DFT results

- CoPtAs in F-43m, cubic, lattice fixed to that of CoNiAs: PET-OMat-S (machine-learned potential) G_Hill 52.57 GPa, Young's modulus (Voigt–Reuss–Hill average) 150.1 GPa, elastic stiffness c11 406.4 GPa, elastic stiffness c12 317.6 GPa, elastic stiffness c44 58.86 GPa, νH 0.428
- Fe4Cd3Ge in P4/mmm, tetragonal, lattice fixed to that of Fe4Al3Ge: PET-OMat-S (machine-learned potential) G_Hill 79.83 GPa, Young's modulus (Voigt–Reuss–Hill average) 219.7 GPa, elastic stiffness c11 317.7 GPa, elastic stiffness c12 264.7 GPa, elastic stiffness c13 307.9 GPa, elastic stiffness c33 366.1 GPa